[GGA-PBEsol] RhPd2BiTe2 (Pnma), (013) facet: surface energy per unit area = 0.68 J/m²
[r²SCAN] ReInN2 (Imma): formation energy = 0.14 eV/atom